{"formula": "M'-type yttrium tantalate", "case": "(010) face, 16.3 Å slab", "xc": "SevenNet-l3i5 (machine-learned potential)", "specific surface energy [J m-2]": 0.6}
{"formula": "rhombohedral molybdenum disulphide", "case": "isolated sheet, 3-layer", "xc": "r²SCAN+D3(BJ)", "remark": "doubtful", "CBM depth below vacuum [eV]": 4.3, "experimental value": "MoS2 (P63/mmc): electron affinity = 4 eV"}
{"formula": "rocksalt silver chloride", "sg": "#225", "xc": "PET-OMAD-S (machine-learned potential)", "polycrystalline longitudinal sound velocity [km/s]": 3.297, "transverse sound velocity vt of the polycrystalline aggregate [km/s]": 1.163, "θD^el [K]": 144.6, "experimental value": "longitudinal speed of sound = 3.132 km/s (rock salt, 293 K, Hill average of single-crystal constants, ultrasonic pulse), transverse speed of sound = 1.194 km/s (rock salt, 293 K, Hill average of single-crystal constants, ultrasonic pulse), Debye temperature = 183 K (298 K, calorimetric, room temperature fit)"}
{"formula": "HgGeSe2", "sg": "Pmn21", "case": "(100) surface, 9.8 Å film", "xc": "DFT-HSE06", "ionization potential (IP) [eV]": 5.7}
{"formula": "Mg₄ZnO₅", "case": "slab cut parallel to the (100) plane, film thickness ~9 Å, {211}-oriented with respect to the parent cubic axes", "xc": "DFT-PBEsol", "CBM depth below vacuum [eV]": 4.3}
{"formula": "Ru₂Rh₃Co₃", "sg": "#156", "xc": "DFT-PBEsol", "ΔEf [eV per atom]": 0.1}
{"formula": "ilmenite cadmium metastannate", "case": "(11-20) face, 5.5 Å slab", "xc": "MACE-MPA-0+D3(BJ) (machine-learned potential)", "specific surface energy [J m-2]": 1.3}
{"formula": "SnSi₂Ge₃", "sg": "#156", "xc": "WC", "remark": "doubtful: it includes the strain energy of another functional's geometry", "ΔEf [eV per atom]": 0.1}